Calculated properties

formula  space group  system  functional  remark  result
TaAl3  I4/mmm  D022 structure, under a constant hydrostatic pressure of 8 GPa, in tension along [100], other stresses relaxed, stress and strain counted from the hydrostatic state  r²SCAN  -  stiffness of the softest long-wavelength acoustic wave (at 10% tensile strain) 57.8 GPa; stiffness of the softest long-wavelength acoustic wave (at 12.5% tensile strain) 37.9 GPa
cleavage of the Si–C bond in SiF<sub>3</sub>-CH<sub>3</sub>, a molecular model of low-k organosilicate glass, by the F⁻ ion in water  -  1 further explicit water, etchant at 1 mol/L, associative path  PBE0-D3(BJ)/SMD//B3LYP-D4  this method missed its lab check; with so few waters the separated reactants lie too high, so the etchant seems too reactive  Gibbs energy of the second transition state relative to the separated reactants (Si-O forms, 25 °C) 0.3 kJ/mol